{"formula": "Fe2Pt2Ni5", "sg": "No. 12", "xc": "HSE06", "density of states within about 0.2 eV of the Fermi level [states/eV per atom]": 0.380, "spin polarisation near the Fermi level [%]": -39.98, "largest spin moment on one atom [μB]": 3.406}
{"formula": "Ca2Fe2Ge2N (010) surface", "sg": "No. 12", "case": "thickness t = 3.9 Å", "xc": "r2SCAN+rVV10", "density of states within about 0.2 eV of the Fermi level [states/eV per atom]": 0.580}
{"formula": "AcOH", "sg": "No. 216", "case": "oxygen-site sulfur, 1/8 substitution", "xc": "B3LYP", "calculated widest gap near the Fermi level [eV]": 4.895, "calculated gap between filled and empty levels [eV]": 4.895}
{"formula": "BaCaPt (100) surface", "sg": "No. 129", "case": "thickness t = 4.7 Å", "xc": "r2SCAN", "mean distance to the nearest neighbour [Å]": 2.987, "distance between the film's outermost nuclei [Å]": 3.078, "shortest distance between two atoms [Å]": 2.902}
{"formula": "Cd5Zn3S8", "sg": "No. 156", "case": "neutral vacant zinc site (site 2 of 3), pure-element reservoirs, 48-atom supercell", "xc": "PET-OMAD-S (machine-learned potential)", "defect formation energy [eV]": 4.0}
{"formula": "As2OSe2", "sg": "No. 12", "xc": "SOGGA", "remark": "doubtful: it includes the strain energy of another functional's geometry", "energy of formation [eV/atom]": -0.4}
{"formula": "Ru7Rh2Pt", "sg": "No. 187", "xc": "PBEsol", "density of states within about 0.4 eV of the Fermi level [states/eV per atom]": 0.970, "shear modulus (Hill average) [GPa]": 161.8, "Young's modulus (Hill average) [GPa]": 416.5, "elastic constant C11 [GPa]": 576.8, "elastic constant C12 [GPa]": 209.7, "elastic constant C13 [GPa]": 186.7}
{"formula": "CuAl2AsSe2 (100) surface", "sg": "No. 119", "case": "thickness t = 7.9 Å", "xc": "HSE06", "ionization energy [eV]": 5.0}
{"formula": "CsAgCl2 (001) surface", "sg": "No. 63", "case": "thickness t = 8.3 Å", "xc": "PBEsol", "electron affinity [eV]": 2.7}
{"formula": "V7Rh", "sg": "No. 229", "case": "rhodium-site platinum, 1/4 substitution", "xc": "r2SCAN", "density of states within about 0.4 eV of the Fermi level [states/eV per atom]": 1.168}
{"formula": "SrTi3O7", "sg": "No. 11", "xc": "r2SCAN", "mean electron mass [m_e]": 1.71}
{"formula": "V5Se4", "sg": "I4/m", "case": "(110) surface, 19.5 Å film", "xc": "LDA", "work function [eV]": 4.1}
{"formula": "MgI2", "sg": "No. 156", "case": "ultrathin sheet, 1-layer", "xc": "r2SCAN+D3(BJ)+SOC", "calculated smallest direct gap [eV]": 4.539}
{"formula": "RhAu2Bi4", "sg": "No. 12", "case": "neutral rhodium-on-gold antisite (next to 2 Au and 6 Bi), 28-site supercell", "xc": "r2SCAN", "density of states within about 0.4 eV of the Fermi level [states/eV per atom]": 0.462}
{"formula": "LaYRuPd (110) surface", "sg": "No. 216", "case": "thickness t = 9.9 Å", "xc": "r2SCAN", "mean distance to the nearest neighbour [Å]": 2.791, "distance between the film's outermost nuclei [Å]": 7.817, "shortest distance between two atoms [Å]": 2.556}
{"formula": "VTe4", "sg": "P4/mcc", "xc": "PBEsol", "energy of formation [eV/atom]": -0.2}
{"formula": "TiCo6Al5", "sg": "No. 65", "case": "neutral vacant aluminum site (site 3 of 3), 36-site supercell", "xc": "vdW-DF2", "density of states within about 0.4 eV of the Fermi level [states/eV per atom]": 0.485}
{"formula": "CaZn2GaSi", "sg": "I-4m2", "case": "(100) surface, 8.0 Å film", "xc": "HSEsol", "remark": "doubtful", "density of states within about 0.2 eV of the Fermi level [states/eV per atom]": 0.242}
{"formula": "TiGeO4", "sg": "No. 65", "case": "neutral titanium-on-germanium antisite, pure-element reservoirs, 24-atom supercell", "xc": "PET-OMat-S (machine-learned potential)", "defect formation energy [eV]": -4.0}
{"formula": "Ag9ZnIn2", "sg": "No. 123", "xc": "TASK", "density of states within about 0.4 eV of the Fermi level [states/eV per atom]": 0.270}
{"formula": "TiCl2", "case": "titanium-site scandium in a sheet, 1/12 substitution", "xc": "r2SCAN", "lattice constant a [Å]": 3.280, "height between the outermost atoms [Å]": 3.205, "mean distance from the doped site to its 6 nearest neighbours [Å]": 2.523, "change in area per atom [%]": 0.956}
{"formula": "Y3InO6", "sg": "No. 148", "case": "yttrium-site titanium, 1/12 substitution", "xc": "HISS", "calculated gap between filled and empty levels [eV]": 3.808, "net spin moment of the cell [μB]": 1, "largest spin moment on one atom [μB]": 0.776}
{"formula": "V3MnRe2Co3Pt3", "sg": "No. 2", "xc": "MACE-MPA-0 (machine-learned potential)", "bulk modulus [GPa]": 226}
{"formula": "TiTa2Ge3Si3", "sg": "No. 5", "xc": "r2SCAN", "energy of formation [eV/atom]": -0.4}